Calculated properties

Compound & Space group & Case & Functional & Remark & Average of the 6 shortest interatomic distances from the Ba site [Å] \\
\hline
ordered Ca$_{0.2}$Ba$_{0.8}$Se$_{0.6}$S$_{0.4}$ & No. 8 & - & r2SCAN & - & 3.251 \\
yavapaiite-type BaZrP$_{2}$O$_{8}$ & - & - & r2SCAN & - & 2.828 \\
barium hexafluorosilicate & No. 225 & - & PBEsol & doubtful & 2.555 \\
Ba2Ta2O7 & C2/m & - & r2SCAN & - & 2.654 \\
BaSnS2 & P21/m & - & PBEsol & - & 3.111 \\
Ba$_{2}$AgAuO$_{4}$ & No. 12 & - & PBEsol & - & 2.698 \\
BaCaSn$_{3}$O$_{8}$ & No. 8 & - & r2SCAN & - & 2.627 \\
Ba2O5I & C2 & on the lattice of Sr2O5I & r2SCAN & - & 2.584 \\
ordered BaSe$_{0.2}$S$_{0.6}$Te$_{0.2}$ & No. 8 & - & r2SCAN & - & 3.306 \\
barium metavanadate & No. 12 & - & PBEsol & - & 2.607 \\